Computed values

Within PBEsol, for the best-conducting or the mean polarisation, Zr5In4 in P63/mcm (wavelength: 1550, thickness: 10) (remark: above a zero of ε1 at 1.08 eV that is too damped to count) is found to have an energy of the lowest plasmon for the best-conducting or the mean polarisation of 13.59 eV.
double perovskite La2ZnTiO6 was studied in Boltzmann equation in r2SCAN, where its share of the lattice thermal conductivity that is tunnelling between modes at 300 K by the Boltzmann equation in r2SCAN equals 16.10 %, its ratio of the best direction's lattice thermal conductivity to the worst's at 300 K by the Boltzmann equation in r2SCAN equals 1.35, its lattice thermal conductivity in its worst direction at 300 K by the Boltzmann equation in r2SCAN equals 2.66 W/(m K), its mean width of the phonons, as a share of their frequency, at 300 K by the Boltzmann equation in r2SCAN equals 3.80 % and its mean lattice thermal conductivity in r2SCAN at 300 K equals 3.16 W/(m K).
A (10-11) slab of BaCu2SnSe4 in P3121 was studied in r2SCAN (remark: may be polar), where its surface energy equals 0.4 J/m².
Within r2SCAN+rVV10, Si2Se in Pmmn is found to have a calculated band gap of 0.0 eV.
K2PdBi2 in Cmcm was studied in HSE06, where its calculated band gap equals 0.7 eV.
LN-type ZnSnO3 was studied in r2SCAN with independent particles and HSE06's gap, at long wavelengths, where its long-wave birefringence by independent particles equals 0.034 and its long-wave refractive index by independent particles equals 1.97.
CdBiSb in P1 was studied in r2SCAN+rVV10, where its volume equals 29 Å³ per atom.
A (121) slab of Tl3TaO4 in Imm2 was studied in r2SCAN, where its surface energy equals 0.3 J/m².
The (11-28) surface of Ba4Zn3Ga5 in P-6m2 was studied in r2SCAN, where its work function equals 2.9 eV.
Within r2SCAN+U with the gap of HSE06, with independent particles, SrNi4O8 in C2/m (gap: HSE06, wavelength: 328, period: 90, width: 27, height: 135) is found to have a film's refractive index n at 328 nm of 3.43 and a film's extinction coefficient k at 328 nm of 0.62.
Within r2SCAN+rVV10, Ga2Al2SnSb2Se in Fmm2 is found to have a net moment of 0.0 μB per atom.
Within r2SCAN+DMFT at 600 K with a fixed double counting, paramagnetic, with an assumed rate for phonons, Fe8Co in I4/mmm is found to have a resistivity at 600 K by DMFT of 66 μΩ cm and a Seebeck coefficient at 600 K by DMFT of -1.1 μV/K.
Within r2SCAN+D4, BiTeI in P3m1 is found to have a lattice thermal conductivity in r2SCAN with dispersion forces at 300 K in the best direction of 3.1 W/(m K).
Within r2SCAN, Sc3SiC in Pm-3m is found to have a bulk modulus of 114 GPa.
Within r2SCAN, a (010) slab of CdZn2O3 in Cmc21 is found to have an ionization potential of 5.8 eV.
pyrochlore Y2Ge2O7 in Fd-3m was studied in GLLB-SC, where its calculated excess of the least direct gap over the band gap in GLLB-SC equals 0.08 eV.